With DFT-PBEsol, we obtain for hexagonal ordered YIn₀.₅Ga₀.₅O₃ in P-6m2, no. 187 a density of 5.794 g cm⁻³, an avg. NN distance rNN of 2.057 angstrom, a unit-cell parameter a of 3.584 angstrom, a unit-cell edge length c of 11.81 angstrom and a mean distance between the yttrium site and the 6 closest atoms of 2.283 angstrom.
Calculations on Ba2HfZrO6 in P4/mmm with DFT-PBEsol yield a density of 7.315 g cm⁻³, an avg. NN distance rNN of 2.256 angstrom, a unit-cell parameter a of 4.173 angstrom, a unit-cell edge length c of 8.347 angstrom and a mean distance between the barium site and the 12 closest atoms of 2.951 angstrom.
Calculations on orthorhombic Pd3 Rb2 S4 in Fddd, no. 70 with DFT-PBEsol yield a density of 4.727 g cm⁻³, an avg. NN distance rNN of 2.594 angstrom, a unit-cell parameter a of 6.111 angstrom, a lattice parameter b of 10.72 angstrom, a unit-cell edge length c of 26.53 angstrom and a mean distance between the sulfur site and the 3 closest atoms of 2.337 angstrom.
Calculations on orthorhombic Al₂O₃ (aluminum(III) oxide) in Fdd2, no. 43 with DFT-PBE yield a density of 3.934 g cm⁻³, an avg. NN distance rNN of 1.823 angstrom, a unit-cell parameter a of 9.097 angstrom, a lattice parameter b of 13.72 angstrom, a unit-cell edge length c of 2.757 angstrom and a mean distance between the aluminum site and the 4 closest atoms of 1.917 angstrom. As measured, Al2O3 (hexagonal close-packed oxygen (corundum), R-3c) has a density of 3.96 g/cm³.
Calculations on tetragonal As2 Hf1 Mg1 in I-42d, no. 122 with DFT-PBE yield a density of 5.237 g cm⁻³, an avg. NN distance rNN of 2.610 angstrom, a unit-cell parameter a of 6.106 angstrom, a unit-cell edge length c of 12.00 angstrom and a mean distance between the hafnium site and the 4 closest atoms of 2.592 angstrom.
With DFT-PBE, we obtain for trigonal Ag1 Al1 Cu2 in P3m1, no. 156 a density of 7.632 g cm⁻³, an avg. NN distance rNN of 2.562 angstrom, a unit-cell parameter a of 4.281 angstrom, a unit-cell edge length c of 10.78 angstrom and a mean distance between the aluminum site and the 14 closest atoms of 2.828 angstrom.
Calculations on PtTe2 in P-3m1 with PBE+D3(BJ) yield a density of 10.36 g cm⁻³, an avg. NN distance rNN of 2.705 angstrom, a unit-cell parameter a of 4.050 angstrom, a unit-cell edge length c of 5.080 angstrom and a mean distance between the platinum site and the 6 closest atoms of 2.705 angstrom. When it is measured, the density is 10.16 g/cm³ (moncheite) and a = 4.02 Å (CdI2 type).
With DFT (LDA), we obtain for orthorhombic CaSnO₃ (calcium metastannate) in Amm2, no. 38 a density of 5.318 g cm⁻³, an avg. NN distance rNN of 2.051 angstrom, a unit-cell parameter a of 3.980 angstrom, a lattice parameter b of 5.618 angstrom, a unit-cell edge length c of 5.776 angstrom and a min. NN distance for Sn of 1.985 angstrom. When CaSnO3 (perovskite type, Pnma) is measured, the density is 5.572 g/cm³ (X-ray cell volume).
Calculations on rhombohedral ordered NiSn₀.₂₅Si₀.₇₅ in R3, no. 146 with DFT-PBE yield a density of 7.004 g cm⁻³, an avg. NN distance rNN of 2.370 angstrom, a unit-cell parameter a of 6.548 angstrom, a unit-cell edge length c of 8.384 angstrom and a mean distance between the tin site and the 7 closest atoms of 2.611 angstrom.
Calculations on tetragonal ordered Hf₀.₇₅Ti₀.₂₅S₂ in I-42m, no. 121 with DFT-PBEsol yield a density of 5.931 g cm⁻³, an avg. NN distance rNN of 2.424 angstrom, a unit-cell parameter a of 6.095 angstrom, a unit-cell edge length c of 12.66 angstrom and a mean distance between the titanium site and the 4 closest atoms of 2.305 angstrom.
With DFT-PBEsol, we obtain for In3GaP4 in P-43m (-1% biaxial strain in the (001) plane) a density of 4.703 g cm⁻³, an avg. NN distance rNN of 2.435 angstrom, a d_min(P–first shell) of 2.379 angstrom, a longest P bond length in the first coordination shell of 2.529 angstrom and a strain along the (001) plane normal of 1.044 %.
With DFT (LDA), we obtain for InBAsSb in R3m a density of 6.558 g cm⁻³, an avg. NN distance rNN of 2.275 angstrom, a unit-cell parameter a of 3.285 angstrom, a unit-cell edge length c of 26.20 angstrom and an In-site bond distance averaged over the first neighbor shell of 2.777 angstrom.
Calculations on hexagonal N2 O2 Sc2 Ti1 in P-6m2, no. 187 with DFT-PBEsol yield a density of 4.036 g cm⁻³, an avg. NN distance rNN of 2.065 angstrom, a unit-cell parameter a of 3.193 angstrom, a unit-cell edge length c of 9.219 angstrom and a mean distance between the titanium site and the 3 closest atoms of 1.843 angstrom.
Calculations on sphalerite-type cadmium(II) telluride with DFT-r2SCAN yield a density of 5.652 g cm⁻³, an avg. NN distance rNN of 2.840 angstrom, a unit-cell parameter a of 6.558 angstrom and a mean distance between the cadmium site and the 4 closest atoms of 2.840 angstrom. In the lab, it shows a density of 5.85 g/cm³ (polycrystal, hot-pressed) and a = 6.48 Å (β, cubic).
Calculations on monoclinic HfSe₂ (hafnium(IV) selenide) in P2₁/c, no. 14 with DFT-PBEsol yield a density of 8.335 g cm⁻³, an avg. NN distance rNN of 2.645 angstrom, a unit-cell parameter a of 6.241 angstrom, a lattice parameter b of 6.648 angstrom, a unit-cell edge length c of 6.525 angstrom and a conventional unit-cell parameter β of 97.98 deg. As measured, HfSe2 (P-3m1) has a density of 7.46 g/cm³.
Calculations on monoclinic Cd2 O4 S1 in P2/c, no. 13 with DFT-PBE yield a density of 4.272 g cm⁻³, an avg. NN distance rNN of 1.740 angstrom, a unit-cell parameter a of 6.247 angstrom, a lattice parameter b of 4.630 angstrom, a unit-cell edge length c of 8.645 angstrom and a conventional unit-cell parameter β of 93.81 deg.
Calculations on tetragonal Al3 Ni5 Zn2 in P4/mmm, no. 123 with DFT-PBE yield a density of 6.918 g cm⁻³, an avg. NN distance rNN of 2.494 angstrom, a unit-cell parameter a of 2.865 angstrom, a unit-cell edge length c of 14.78 angstrom and a mean distance between the zinc site and the 8 closest atoms of 2.527 angstrom.
With DFT-PBE, we obtain for cubic Ge4 Si1 Ta3 in P-43m, no. 215 a density of 7.256 g cm⁻³, an avg. NN distance rNN of 2.477 angstrom, a unit-cell parameter a of 5.820 angstrom and a mean distance between the tantalum site and the 4 closest atoms of 2.551 angstrom.
With DFT-PBEsol, we obtain for rhombohedral LuAlO₃ (lutetium orthoaluminate) in R3c, no. 161 a density of 8.344 g cm⁻³, an avg. NN distance rNN of 1.930 angstrom, a unit-cell parameter a of 5.188 angstrom, a unit-cell edge length c of 12.80 angstrom and a mean distance between the lutetium site and the 6 closest atoms of 2.249 angstrom. Measurements on LuAlO3 (perovskite, Pnma) find a density of 8.3 g/cm³ (single crystal, Ce-activated).
Calculations on monoclinic Hf1 N7 Nb5 Ta1 in Cm, no. 8 with DFT-PBEsol yield a density of 10.26 g cm⁻³, an avg. NN distance rNN of 2.163 angstrom, a unit-cell parameter a of 13.55 angstrom, a lattice parameter b of 3.101 angstrom, a unit-cell edge length c of 7.672 angstrom and a conventional unit-cell parameter β of 112.2 deg.
With DFT-PBE, we obtain for FeAl in Pm-3m (-2% biaxial strain in the (001) plane) a density of 5.837 g cm⁻³, an avg. NN distance rNN of 2.484 angstrom, a d_min(Fe–first shell) of 2.484 angstrom, a longest Fe bond length in the first coordination shell of 2.484 angstrom and a strain along the (001) plane normal of 2.422 %. In the lab, unstrained FeAl (Pm-3m) shows a density of 5.56 g/cm³.
Calculations on hexagonal CuTe (cupric telluride) in P6₃mc, no. 186 with DFT-PBEsol yield a density of 6.572 g cm⁻³, an avg. NN distance rNN of 2.503 angstrom, a unit-cell parameter a of 4.006 angstrom and a mean distance between the copper site and the 4 closest atoms of 2.507 angstrom. Measurements on CuTe (Pmmn) find a density of 7.1 g/cm³.
Calculations on SrZrO3 in R3m with DFT-PBE yield a density of 5.193 g cm⁻³, an avg. NN distance rNN of 2.182 angstrom, a unit-cell parameter a of 5.882 angstrom, a unit-cell edge length c of 7.263 angstrom and a min. NN distance for Zr of 2.050 angstrom. As measured, SrZrO3 (Pnma) has a density of 5.48 g/cm³.
With DFT-PBEsol, we obtain for AuAg2 in I4/mmm a density of 13.56 g cm⁻³, an avg. NN distance rNN of 2.806 angstrom, a unit-cell parameter a of 3.367 angstrom, a unit-cell edge length c of 8.916 angstrom and a mean distance between the silver site and the 14 closest atoms of 2.990 angstrom.